Relaxed structures from a DFT study of Mg on W's site in free-standing monolayer 2H-WSe2

They can include metastable forms and reference structures, such as a clean host or a free molecule. Learned potentials proposed many of the starting structures, and made any amorphous part.

A slab (MgSe72W35), relaxed in rev-vdW-DF2:
108
Lattice="19.8263 0 0 -9.9132 17.1701 0 0 0 19" pbc="T T F"
Se 6.597 1.906 7.818
Se 9.907 1.908 7.816
Se 13.205 1.909 7.816
Se 16.519 1.913 7.824
Se -0.001 2.063 7.813
Se -1.669 4.831 7.814
Se 4.949 4.762 7.818
Se 8.253 4.766 7.821
Se 11.557 4.769 7.818
Se 14.86 4.772 7.82
Se 1.664 4.863 7.788
Se -3.313 7.647 7.812
Se 6.606 7.627 7.816
Se 9.908 7.626 7.818
Se 13.21 7.628 7.815
Se -0.005 7.662 7.815
Se 3.309 7.653 7.817
Se -4.948 10.479 7.812
Se -1.648 10.496 7.814
Se 1.651 10.501 7.813
Se 4.948 10.488 7.813
Se 8.256 10.483 7.816
Se 11.562 10.484 7.82
Se -6.564 13.31 7.814
Se -3.28 13.336 7.815
Se 3.294 13.349 7.814
Se 6.581 13.321 7.816
Se 0.006 13.35 7.813
Se 9.915 13.35 7.824
Se -8.128 16.139 7.814
Se -4.871 16.181 7.788
Se -1.631 16.21 7.817
Se 1.644 16.212 7.813
Se 4.913 16.209 7.817
Se 8.19 16.176 7.824
Se 3.242 1.873 7.871
Mg 0.027 0.019 9.501
W 9.919 0.001 9.5
W 13.19 0.002 9.5
W 4.944 2.855 9.5
W 8.253 2.854 9.499
W 11.557 2.862 9.5
W 14.857 2.859 9.5
W 18.12 2.947 9.501
W 1.608 3.021 9.5
W 3.31 5.749 9.5
W 6.598 5.721 9.499
W 9.907 5.72 9.499
W 13.209 5.725 9.5
W -3.32 5.754 9.5
W 0.008 5.765 9.5
W -1.66 8.599 9.5
W 1.651 8.604 9.5
W 4.96 8.59 9.5
W 8.256 8.579 9.5
W 11.562 8.578 9.5
W 14.864 8.582 9.499
W -6.591 11.419 9.5
W -3.297 11.434 9.499
W 0.002 11.448 9.5
W 3.299 11.446 9.5
W 6.596 11.423 9.5
W 9.904 11.438 9.5
W 11.612 14.22 9.501
W -4.917 14.295 9.5
W -1.637 14.299 9.499
W 1.648 14.305 9.5
W 4.935 14.296 9.501
W 8.22 14.27 9.501
W -6.494 17.053 9.5
W -3.28 17.163 9.5
W 6.554 17.155 9.501
Se 3.242 1.873 11.129
Se 6.598 1.906 11.181
Se 9.907 1.908 11.183
Se 13.205 1.909 11.185
Se 16.518 1.914 11.178
Se -0.001 2.063 11.188
Se -1.669 4.832 11.187
Se 4.949 4.762 11.181
Se 8.254 4.766 11.178
Se 11.557 4.769 11.181
Se 14.86 4.772 11.179
Se 1.664 4.863 11.212
Se -3.313 7.647 11.187
Se 6.606 7.627 11.183
Se 9.908 7.625 11.181
Se 13.21 7.628 11.184
Se -0.005 7.663 11.184
Se 3.309 7.653 11.182
Se -4.948 10.478 11.187
Se -1.648 10.496 11.185
Se 1.651 10.501 11.186
Se 4.948 10.488 11.187
Se 8.256 10.482 11.185
Se 11.562 10.484 11.179
Se -6.563 13.31 11.187
Se -3.28 13.336 11.184
Se 3.293 13.349 11.186
Se 6.58 13.321 11.185
Se 9.916 13.35 11.178
Se 0.006 13.35 11.186
Se -8.127 16.139 11.187
Se -4.87 16.181 11.212
Se -1.631 16.21 11.182
Se 1.643 16.212 11.187
Se 4.913 16.21 11.185
Se 8.19 16.176 11.178

A slab (MgSe72W35, charge -2), relaxed in rev-vdW-DF2:
108
Lattice="19.8263 0 0 -9.9132 17.1701 0 0 0 19" pbc="T T F"
Se 6.605 1.905 7.821
Se 9.913 1.906 7.821
Se 13.219 1.906 7.821
Se 16.546 1.893 7.846
Se 0.001 2.045 7.815
Se -1.662 4.836 7.802
Se 1.662 4.841 7.798
Se 4.952 4.767 7.821
Se 8.259 4.767 7.823
Se 11.567 4.767 7.823
Se 14.873 4.768 7.822
Se -3.307 7.649 7.816
Se 6.607 7.629 7.82
Se 9.913 7.629 7.822
Se 13.219 7.63 7.821
Se 0 7.66 7.818
Se 3.307 7.65 7.816
Se -4.945 10.485 7.814
Se -1.647 10.498 7.816
Se 1.648 10.498 7.815
Se 4.946 10.486 7.814
Se 8.258 10.489 7.821
Se 11.568 10.49 7.822
Se -6.572 13.321 7.812
Se -3.285 13.341 7.818
Se 0.001 13.349 7.815
Se 3.287 13.343 7.817
Se 6.573 13.321 7.811
Se 9.913 13.358 7.827
Se -8.156 16.156 7.816
Se -4.895 16.191 7.799
Se -1.637 16.209 7.817
Se 1.639 16.209 7.816
Se 4.9 16.195 7.802
Se 8.163 16.16 7.817
Se 3.272 1.888 7.853
Mg 0.002 0.005 9.498
W 4.953 2.858 9.5
W 8.26 2.857 9.501
W 11.565 2.857 9.501
W 14.872 2.858 9.501
W -1.664 2.974 9.5
W 1.652 2.984 9.499
W 6.604 5.723 9.5
W 9.913 5.722 9.501
W 13.221 5.723 9.501
W -3.308 5.756 9.501
W 0.002 5.764 9.5
W 3.308 5.755 9.5
W -4.954 8.589 9.501
W -1.654 8.601 9.501
W 1.654 8.602 9.501
W 4.955 8.59 9.5
W 8.259 8.581 9.5
W 11.567 8.582 9.501
W -6.584 11.427 9.5
W -3.294 11.439 9.501
W 0.001 11.449 9.501
W 3.295 11.44 9.501
W 6.585 11.427 9.5
W 9.913 11.444 9.5
W -8.211 14.242 9.499
W 8.211 14.246 9.499
W -4.924 14.294 9.5
W -1.64 14.3 9.501
W 1.641 14.301 9.501
W 4.926 14.294 9.5
W -6.516 17.103 9.499
W 6.523 17.115 9.499
W -3.278 17.159 9.5
W 0.001 17.166 9.501
W 3.278 17.159 9.501
Se 3.272 1.888 11.147
Se 6.604 1.905 11.18
Se 9.912 1.906 11.182
Se 13.219 1.905 11.181
Se 16.547 1.892 11.153
Se 0.001 2.043 11.183
Se -1.662 4.835 11.198
Se 1.662 4.84 11.202
Se 4.952 4.766 11.179
Se 8.258 4.767 11.178
Se 11.567 4.767 11.179
Se 14.873 4.768 11.18
Se -3.307 7.649 11.186
Se 3.307 7.65 11.185
Se 6.607 7.629 11.18
Se 9.913 7.63 11.18
Se 13.219 7.63 11.181
Se 0 7.659 11.184
Se -4.945 10.486 11.188
Se -1.647 10.498 11.187
Se 1.649 10.498 11.186
Se 4.946 10.487 11.187
Se 8.258 10.49 11.178
Se 11.568 10.49 11.178
Se -6.573 13.321 11.188
Se -3.286 13.342 11.184
Se 0.001 13.35 11.187
Se 3.288 13.343 11.184
Se 6.574 13.322 11.188
Se 9.913 13.359 11.171
Se -8.156 16.156 11.183
Se -4.896 16.192 11.201
Se -1.638 16.209 11.185
Se 1.64 16.209 11.185
Se 4.901 16.195 11.197
Se 8.164 16.16 11.18
